Computed values

Within r2SCAN, CuAuAl<sub>4</sub> (space group P4/mmm, #123) is found to have a wavelength of the dip in reflectivity of 590 nm and a reflectance at the dip of 27 %.

NaBaNdGe<sub>3</sub>O<sub>9</sub> (space group P2<sub>1</sub>2<sub>1</sub>2<sub>1</sub>, #19) was studied in r2SCAN, where its electron occupation of the 5p subshell per barium atom equals 5.9, its mean energy of the filled barium 5p states measured from the valence band edge equals -9.69 eV, its electron occupation of the 5d subshell per neodymium atom equals 1.1, its mean energy of the filled neodymium 5d states measured from the valence band edge equals -2.09 eV, its electron occupation of the 4s subshell per germanium atom equals 0.6 and its mean energy of the filled germanium 4s states measured from the valence band edge equals -6.60 eV.

Within r2SCAN+rVV10, CsKHI<sub>3</sub> (space group Cmcm, #63) is found to have an absolute value of eQV_zz/h at the potassium nucleus of 3.49 MHz, a frequency of the uppermost K NQR line of 1.76 MHz, a hydrogen electric field gradient (V<sub>zz</sub>) of 0.39 ×10²¹ V/m², an EFG asymmetry (H) of 0.06, an absolute value of eQV_zz/h at the hydrogen nucleus of 0.027 MHz and a frequency of the uppermost H NQR line of 0.020 MHz.

Sc<sub>6</sub>AsP<sub>5</sub> (space group C2/m, #12) was studied in r2SCAN, where its L* (CIELAB colour) equals 70, its CIELAB a* (+ red, − green) equals 0.00, its CIELAB b* equals 2 and its C* equals 2.

Sc2BiS (space group R3m) was studied in r2SCAN, where its ⟨ε<sub>2</sub>^inter⟩ (800–2500 nm) equals 17.

Rb2Mg5Tl3 (space group I4/mmm) was studied in r2SCAN, where its nearest-neighbour Mg–Tl distance equals 2.96 angstrom, its nearest-neighbour spacing d(Mg–Mg) equals 3.10 angstrom and its nearest-neighbour Rb–Tl distance equals 3.82 angstrom.

Ca3In3Al (space group C2/m) was studied in r2SCAN, where its aluminum electric field gradient (V<sub>zz</sub>) equals 1.16 ×10²¹ V/m², its EFG asymmetry (Al) equals 0.02, its absolute value of eQV_zz/h at the aluminum nucleus equals 4.13 MHz and its frequency of the uppermost Al NQR line equals 1.24 MHz.

Within r2SCAN, Ba3ScTi2O9 (space group P-3m1) is found to have a nearest-neighbour Ti–O distance of 1.92 angstrom, a nearest-neighbour Sc–O distance of 2.11 angstrom and a nearest-neighbour Ba–O distance of 2.85 angstrom.

Sr<sub>6</sub>Ag<sub>16</sub>N (space group Im-3m, #229) was studied in r2SCAN, where its Sr-4d N(E<sub>F</sub>) per eV per Sr atom equals 0.37, its Ag-4d N(E<sub>F</sub>) per eV per Ag atom equals 0.032 and its N-2p N(E<sub>F</sub>) per eV per N atom equals 0.16.

Within r2SCAN+rVV10, Y<sub>2</sub>MgBi (space group P4/mmm, #123) is found to have an E<sub>form</sub> of -0.5 eV per atom.

Within r2SCAN+U, Ag<sub>2</sub>NiPdF<sub>6</sub> (space group P-1, #2) is found to have a nearest-neighbour Ni–F distance of 1.95 angstrom, a nearest-neighbour Pd–F distance of 1.96 angstrom and a nearest-neighbour Ag–F distance of 2.33 angstrom.

Within r2SCAN, DyCr<sub>2</sub>Ge<sub>2</sub> (space group I4/mmm, #139) is found to have a G of 58.5 GPa, an E of 146 GPa, a Poisson ratio of 0.24, a density of 7.62 g/cm³, a bulk modulus under hydrostatic loading of 94.6 GPa and an elastic anisotropy index Aᵁ of 0.26.

Rb<sub>2</sub>InP<sub>2</sub>S<sub>7</sub> (space group C2/m, #12) was studied in r2SCAN+rVV10, where its electron effective mass for density of states calculations equals 1.8 m0, its conduction-band effective DOS at 300 K equals 6.1e+19 cm⁻³, its CB1–CB2 separation equals 0.39 eV, its m<sub>h</sub>* equals 3.1 m0, its hole DOS effective mass equals 5.0 m0 and its hole effective density of states (Nv) at 300 K equals 2.8e+20 cm⁻³.

LiCd2GaSe4 (space group I-4) was studied in r2SCAN+rVV10, where its G equals 17.2 GPa, its E equals 46.0 GPa, its Poisson ratio equals 0.34, its density equals 5.05 g/cm³, its bulk modulus under hydrostatic loading equals 47.3 GPa and its elastic anisotropy index Aᵁ equals 0.93.

Within r2SCAN+rVV10, Sr2ZnP (space group Amm2) is found to have a calculated band gap E<sub>g</sub> of 0.0 eV.

Within HSE06, Ba<sub>3</sub>Ir<sub>2</sub>NbO<sub>9</sub> (space group P6<sub>3</sub>/mmc, #194) is found to have a calculated direct band gap of 1.12 eV.

Zr6CCl14 (space group Cmce) was studied in r2SCAN, where its electron effective mass along the a axis equals 6.8 m0, its m<sub>e</sub>*[001] equals 8.5 m0 and its electron effective mass along b equals 8.6 m0.

Within r2SCAN, Ta<sub>5</sub>Cu<sub>4</sub>Ge<sub>4</sub> (space group I4/m, #87) is found to have an incompressibility of 195 GPa.

ordered Ba<sub>0.5</sub>Ca<sub>0.5</sub>SeO<sub>4</sub> (space group R-3, #148) was studied in r2SCAN, where its electron effective mass in the ab plane equals 0.57 m0 and its m<sub>e</sub>*[001] equals 0.64 m0.

Within r2SCAN+rVV10, CsAgDyCl<sub>5</sub> (space group C2/c, #15) is found to have an electron m* at 8° relative to [101] of 0.44 m0, an electron effective mass along b of 0.60 m0 and an electron m* at 17° relative to [10−1] of 0.94 m0.

Na6HgF8 (space group Fm-3m) was studied in r2SCAN, where its electron occupation of the 5d subshell per mercury atom equals 9.9, its mean energy of the filled mercury 5d states measured from the valence band edge equals -3.99 eV, its electron occupation of the 2p subshell per fluorine atom equals 5.8 and its mean energy of the filled fluorine 2p states measured from the valence band edge equals -2.01 eV.

Within HSE06, KHf2N3 (space group Cmcm) is found to have a calculated band gap E<sub>g</sub> of 1.7 eV.

CaScGa<sub>2</sub> (space group P4/mmm, #123) was studied in r2SCAN, where its ω<sub>p</sub> equals 4.61 eV, its Fermi velocity v<sub>F</sub> (rms) equals 6.03 ×10⁵ m/s, its electrical resistivity times electron MFP equals 15.1 ×10⁻¹⁶ Ω m², its min. plasma freq. equals 4.10 eV, its max. plasma freq. equals 4.84 eV and its figure of merit ρλ along the optimal transport axis equals 14.2 ×10⁻¹⁶ Ω m².

Within r2SCAN+rVV10, 4H(a)-tantalum diselenide is found to have an elastic constant C<sub>11</sub> of 166 GPa, an elastic constant C<sub>12</sub> of 52.0 GPa, an elastic constant C<sub>13</sub> of 9.5 GPa, an elastic constant C<sub>33</sub> of 45.6 GPa and an elastic constant C<sub>44</sub> of 11.4 GPa.

ordered Ba<sub>2</sub>CrW<sub>0.5</sub>Mo<sub>0.5</sub>O<sub>6</sub> (space group R-3m, #166) was studied in r2SCAN+U, where its chromium electric field gradient (V<sub>zz</sub>) equals 0.101 ×10²¹ V/m², its EFG asymmetry (Cr) equals 0.00, its absolute value of eQV_zz/h at the chromium nucleus equals 0.366 MHz, its frequency of the uppermost Cr NQR line equals 0.183 MHz, its tungsten electric field gradient (V<sub>zz</sub>) equals 1.40 ×10²¹ V/m² and its EFG asymmetry (W) equals 0.00.

Within r2SCAN, Sr<sub>2</sub>ScSbO<sub>6</sub> (space group C2/m, #12) is found to have an electron effective mass of 0.62 m0.

Cs2RaP2O6 (space group R-3m) was studied in r2SCAN, where its electron effective mass for density of states calculations equals 0.59 m0, its conduction-band effective DOS at 300 K equals 1.1e+19 cm⁻³, its CB1–CB2 separation equals 0.75 eV, its m<sub>h</sub>* equals 1.7 m0, its hole DOS effective mass equals 3.5 m0 and its hole effective density of states (Nv) at 300 K equals 1.6e+20 cm⁻³.

Within r2SCAN+U, Cu3NiO6 (space group Cmmm) is found to have an electron occupation of the 3d subshell per copper atom of 8.9, a band center ε_3d − E<sub>F</sub> of occupied Cu states of -3.70 eV, an electron occupation of the 3d subshell per nickel atom of 8.1, a band center ε_3d − E<sub>F</sub> of occupied Ni states of -3.70 eV, an electron occupation of the 2p subshell per oxygen atom of 5.0 and a band center ε_2p − E<sub>F</sub> of occupied O states of -3.61 eV.

Ta<sub>2</sub>Se<sub>2</sub>S (space group P2<sub>1</sub>/m, #11) was studied in r2SCAN, where its Fermi-level density of states g(E<sub>F</sub>) in the presence of SOC equals 0.35 per eV per atom.

Within r2SCAN, Mg<sub>8</sub>Rh<sub>2</sub>Pd (space group C2/m, #12) is found to have a small-sphere absorption in water over the 400–700 nm range of 20 μm²/μm³ and a small-sphere absorption in water over the 700–1350 nm range of 5.4 μm²/μm³.

Within r2SCAN, Y3Cu2Zn (space group P-3m1) is found to have a reflectance at 450 nm of 36 %, a reflectance at 550 nm of 42 %, a reflectance at 633 nm of 45 % and a reflectance at 650 nm of 46 %.

CrF<sub>3</sub>·2H<sub>2</sub>O (space group P2<sub>1</sub>/c, #14) was studied in r2SCAN+U+rVV10, where its E<sub>form</sub> equals -1.9 eV per atom.